DFT results

With Boltzmann equation in r2SCAN, we obtain for Cu2 Ge1 S3 Te1 Zn1 (Cm) a share of the lattice thermal conductivity that is tunnelling between modes in r2SCAN at 300 K of 1.76 %, a ratio of the best direction's lattice thermal conductivity to the worst's at 300 K by the Boltzmann equation in r2SCAN of 1.25, a lattice thermal conductivity in its worst direction at 300 K by the Boltzmann equation in r2SCAN of 5.88 W/(m K), a mean width of the phonons, as a share of their frequency, in r2SCAN at 300 K of 2.8 % and a mean lattice thermal conductivity at 300 K by the Boltzmann equation in r2SCAN of 6.52 W/(m K).
With Boltzmann equation in r2SCAN, we obtain for Ba1 N7 Si4 Y1 (P63mc) a share of the lattice thermal conductivity that is tunnelling between modes in r2SCAN at 300 K of 2.49 %, a ratio of the best direction's lattice thermal conductivity to the worst's at 300 K by the Boltzmann equation in r2SCAN of 1.17, a lattice thermal conductivity in its worst direction at 300 K by the Boltzmann equation in r2SCAN of 9.92 W/(m K), a mean width of the phonons, as a share of their frequency, in r2SCAN at 300 K of 0.7 % and a mean lattice thermal conductivity at 300 K by the Boltzmann equation in r2SCAN of 10.47 W/(m K).
With Boltzmann equation in r2SCAN, we obtain for Cu2In2TeS3 (C2) a share of the lattice thermal conductivity that is tunnelling between modes in r2SCAN at 300 K of 1.51 %, a ratio of the best direction's lattice thermal conductivity to the worst's at 300 K by the Boltzmann equation in r2SCAN of 1.11, a lattice thermal conductivity in its worst direction at 300 K by the Boltzmann equation in r2SCAN of 6.00 W/(m K), a mean width of the phonons, as a share of their frequency, in r2SCAN at 300 K of 2.6 % and a mean lattice thermal conductivity at 300 K by the Boltzmann equation in r2SCAN of 6.28 W/(m K).
Calculations on Ga1 O6 Sr2 Ta1 (I4/m) with Boltzmann equation in r2SCAN yield a share of the lattice thermal conductivity that is tunnelling between modes in r2SCAN at 300 K of 12.4 %, a ratio of the best direction's lattice thermal conductivity to the worst's at 300 K by the Boltzmann equation in r2SCAN of 1.21, a lattice thermal conductivity in its worst direction at 300 K by the Boltzmann equation in r2SCAN of 4.16 W/(m K), a mean width of the phonons, as a share of their frequency, in r2SCAN at 300 K of 3.1 % and a mean lattice thermal conductivity at 300 K by the Boltzmann equation in r2SCAN of 4.45 W/(m K).
With Boltzmann equation in r2SCAN, we obtain for Cu2 Mg1 S3 Se1 Si1 (Cm) a share of the lattice thermal conductivity that is tunnelling between modes in r2SCAN at 300 K of 2.54 %, a ratio of the best direction's lattice thermal conductivity to the worst's at 300 K by the Boltzmann equation in r2SCAN of 1.18, a lattice thermal conductivity in its worst direction at 300 K by the Boltzmann equation in r2SCAN of 4.77 W/(m K), a mean width of the phonons, as a share of their frequency, in r2SCAN at 300 K of 2.7 % and a mean lattice thermal conductivity at 300 K by the Boltzmann equation in r2SCAN of 5.34 W/(m K).
Calculations on Cu2ZnSnTe2Se2 (C2) with Boltzmann equation in r2SCAN yield a share of the lattice thermal conductivity that is tunnelling between modes in r2SCAN at 300 K of 1.55 % and a mean width of the phonons, as a share of their frequency, in r2SCAN at 300 K of 1.9 %.
With Boltzmann equation in r2SCAN, we obtain for bridgmanite (MgSiO3) a share of the lattice thermal conductivity that is tunnelling between modes in r2SCAN at 300 K of 5.29 %, a ratio of the best direction's lattice thermal conductivity to the worst's at 300 K by the Boltzmann equation in r2SCAN of 1.08, a lattice thermal conductivity in its worst direction at 300 K by the Boltzmann equation in r2SCAN of 15.04 W/(m K), a mean width of the phonons, as a share of their frequency, in r2SCAN at 300 K of 1.2 % and a mean lattice thermal conductivity at 300 K by the Boltzmann equation in r2SCAN of 15.75 W/(m K). Measurements on it find a thermal conductivity of 5.1 W/(m K) (perovskite, polycrystal, 298 K, thermal diffusivity).
Calculations on YScO2(O2) (Cm) with Boltzmann equation in r2SCAN yield a share of the lattice thermal conductivity that is tunnelling between modes in r2SCAN at 300 K of 1.82 %, a ratio of the best direction's lattice thermal conductivity to the worst's at 300 K by the Boltzmann equation in r2SCAN of 1.24, a lattice thermal conductivity in its worst direction at 300 K by the Boltzmann equation in r2SCAN of 11.11 W/(m K), a mean width of the phonons, as a share of their frequency, in r2SCAN at 300 K of 1.6 % and a mean lattice thermal conductivity at 300 K by the Boltzmann equation in r2SCAN of 12.34 W/(m K).
Calculations on Ga1 Na1 O2 (Pna21) with Boltzmann equation in r2SCAN yield a share of the lattice thermal conductivity that is tunnelling between modes in r2SCAN at 300 K of 4.40 %, a ratio of the best direction's lattice thermal conductivity to the worst's at 300 K by the Boltzmann equation in r2SCAN of 1.32, a lattice thermal conductivity in its worst direction at 300 K by the Boltzmann equation in r2SCAN of 7.97 W/(m K), a mean width of the phonons, as a share of their frequency, in r2SCAN at 300 K of 1.8 % and a mean lattice thermal conductivity at 300 K by the Boltzmann equation in r2SCAN of 9.40 W/(m K).
Calculations on F8 Na2 Zn3 (C2/m) with Boltzmann equation in r2SCAN yield a share of the lattice thermal conductivity that is tunnelling between modes in r2SCAN at 300 K of 18.29 %, a ratio of the best direction's lattice thermal conductivity to the worst's at 300 K by the Boltzmann equation in r2SCAN of 1.69, a lattice thermal conductivity in its worst direction at 300 K by the Boltzmann equation in r2SCAN of 1.81 W/(m K), a mean width of the phonons, as a share of their frequency, in r2SCAN at 300 K of 5.2 % and a mean lattice thermal conductivity at 300 K by the Boltzmann equation in r2SCAN of 2.50 W/(m K).
With Boltzmann equation in r2SCAN, we obtain for Hf2 O6 Ti1 (P42/mnm) a share of the lattice thermal conductivity that is tunnelling between modes in r2SCAN at 300 K of 7.65 %, a ratio of the best direction's lattice thermal conductivity to the worst's at 300 K by the Boltzmann equation in r2SCAN of 1.18, a lattice thermal conductivity in its worst direction at 300 K by the Boltzmann equation in r2SCAN of 7.02 W/(m K), a mean width of the phonons, as a share of their frequency, in r2SCAN at 300 K of 3.2 % and a mean lattice thermal conductivity at 300 K by the Boltzmann equation in r2SCAN of 7.43 W/(m K).
With Boltzmann equation in r2SCAN, we obtain for Cd1 Cu2 Se2 Sn1 Te2 (Fmm2) a share of the lattice thermal conductivity that is tunnelling between modes in r2SCAN at 300 K of 2.26 % and a mean width of the phonons, as a share of their frequency, in r2SCAN at 300 K of 3.1 %.